Computed values

DFT (r2SCAN) predicts that a neutral zinc antisite on the palladium site (Zn_Pd) (site 2 of 2) in Pd6ZnPb (space group P4/mmm) (cell size N_atoms = 32) has a N(E) within ~0.4 eV of E_F of 0.660 states/eV per atom.

LAK predicts that a neutral O interstitial in SiSn (space group Cm) (30-atom cell) has a N(E) within ~0.4 eV of E_F of 0.060 states/eV per atom.

RPBE predicts that IrO2 (space group P42/mnm) has a N(E) within ~0.4 eV of E_F of 0.474 states/eV per atom.

RPBE predicts that Ga8P5N3 (space group I4/mmm) has a N(E) within ~0.4 eV of E_F of 0.382 states/eV per atom.

DFT (r2SCAN) gives Pt substituting for Co (site 3 of 3) in Co3NiB2 (space group Cmmm) (16.7% Pt) a N(E) within ~0.4 eV of E_F of 0.672 states/eV per atom, an electron spin polarization in an energy window around E_F of -52.82 %, a total magnetic moment per cell of 7.182 Bohr magnetons and a maximum local spin moment of 1.516 Bohr magnetons.

optB88-vdW gives neutral hydrogen in an interstitial position (H_i) in TaWSe3Te (space group P3m1) (cell size N_atoms = 24) a N(E) within ~0.4 eV of E_F of 0.328 states/eV per atom.

DFT-PBEsol predicts that Ga substituting for Si in CoSi2 (space group I4/mmm) (under +1% of biaxial strain in the (001) plane, 1 in 16) has a N(E) within ~0.4 eV of E_F of 0.397 states/eV per atom.

r2SCAN+rVV10 gives a sheet of WMoTe4 a N(E) within ~0.4 eV of E_F of 0.200 states/eV per atom.

WC gives selenium at the antimony position (Se_Sb) in Ga4Sb3P (space group P-43m) (with 16.7% selenium) a N(E) within ~0.4 eV of E_F of 0.172 states/eV per atom.

DFT (LDA) predicts that LaCu4Ni (space group Cmmm) has a N(E) within ~0.4 eV of E_F of 0.516 states/eV per atom and a ΔH_mix relative to LaNi5 (P6/mmm) and LaCu5 (P6/mmm) of -7.694 meV per atom.

GFN1-xTB (tight binding) gives SnC2Si5 (space group Cm) a N(E) within ~0.4 eV of E_F of 0.298 states/eV per atom and a largest normal-mode wavenumber at the simulation cell's Brillouin-zone center of 751.5 cm-1.

DFT-PBEsol gives NbMoB4 (space group P6/mmm) a N(E) within ~0.4 eV of E_F of 0.384 states/eV per atom.

DFT-PBE predicts that SnGe (space group I-4m2) has a N(E) within ~0.4 eV of E_F of 0.474 states/eV per atom and a mixing enthalpy (reference states: Sn and Ge, both in space group I41/amd) of 30.56 meV per atom.

DFT-PBEsol predicts that Nb substituting for Cr in Cr3Si (space group Pm-3n) (8.33% Nb) has a N(E) within ~0.4 eV of E_F of 0.661 states/eV per atom.

DFT-PBE predicts that a neutral Se vacancy (next to 1 Ga and 3 In) in ScInGa2Se6 (space group P-3m1) (40-atom cell) has a N(E) within ~0.4 eV of E_F of 0.295 states/eV per atom.

r2SCAN+SOC gives ThPTe (space group P4/nmm) a N(E) within ~0.4 eV of E_F of 0.236 states/eV per atom.

DFT (LDA) gives Si2CGe (space group P3m1) a N(E) within ~0.4 eV of E_F of 0.222 states/eV per atom.

DFT-PBEsol gives platinum at the copper position (Pt_Cu) in CoCuAl3 (space group P3m1) (1-in-6 replacement) a N(E) within ~0.4 eV of E_F of 0.337 states/eV per atom.

DFT-PBEsol gives Al substituting for Si (site 3 of 3) in MoSi3C4 (space group P3m1) (1 in 12) (remark: doubtful: the average over energy may be far from the value at the Fermi level itself, and can even change the other way) a N(E) within ~0.4 eV of E_F of 0.293 states/eV per atom.

optB88-vdW predicts that Hf3Ni2Si3 (space group Cmcm) has a N(E) within ~0.4 eV of E_F of 0.500 states/eV per atom.

DFT-PBEsol predicts that carbon at the nitrogen position (C_N) (site 2 of 3) in B4N3As (space group P3m1) (with 16.7% carbon) has a N(E) within ~0.4 eV of E_F of 0.095 states/eV per atom.

revTPSS gives AlMo (space group P2/m) a N(E) within ~0.4 eV of E_F of 0.625 states/eV per atom.

DFT-PBEsol gives neutral hydrogen in an interstitial position (H_i) in TaNbCN (space group Pmm2) (cell size N_atoms = 32) a N(E) within ~0.4 eV of E_F of 0.451 states/eV per atom.

rev-vdW-DF2 gives Pt2SSe3 (space group Pm) a N(E) within ~0.4 eV of E_F of 0.232 states/eV per atom.

DFT-PBEsol gives Mn substituting for V in Be2TaVB2 (space group P-6m2) (1 in 4) a N(E) within ~0.4 eV of E_F of 0.259 states/eV per atom, an electron spin polarization in an energy window around E_F of 17.42 %, a total magnetic moment per cell of 1.071 Bohr magnetons and a maximum local spin moment of 1.191 Bohr magnetons.

DFT (r2SCAN) gives a neutral lanthanum antisite on the rhodium site (La_Rh) in LaRh3B2 (space group P6/mmm) (cell size N_atoms = 36) a N(E) within ~0.4 eV of E_F of 0.366 states/eV per atom.

DFT-PBEsol gives scandium at the zirconium position (Sc_Zr) in ZrCu5 (space group F-43m) (1-in-4 replacement) a N(E) within ~0.4 eV of E_F of 0.474 states/eV per atom.

DFT (LDA) predicts that titanium disulfide (TiS2) (space group P-3m1) has a N(E) within ~0.4 eV of E_F of 0.232 states/eV per atom.

DFT (LDA) gives a neutral tungsten vacancy defect (Vac_W) in NbWSe2Te2 (space group P-6m2) (cell size N_atoms = 24) a N(E) within ~0.4 eV of E_F of 0.640 states/eV per atom.

DFT (LDA) gives nitrogen at the carbon position (N_C) (site 2 of 2) in Zr3Ta3Al2C4 (space group P-3m1) (with 8.33% nitrogen) a N(E) within ~0.4 eV of E_F of 0.329 states/eV per atom.

DFT-PBEsol gives a neutral arsenic vacancy defect (Vac_As) in ZnSnAsSb (space group R3m) (cell size N_atoms = 28) a N(E) within ~0.4 eV of E_F of 0.142 states/eV per atom.

DFT-PBE gives Hf2VRe3 (space group P63/mmc) a N(E) within ~0.4 eV of E_F of 0.746 states/eV per atom.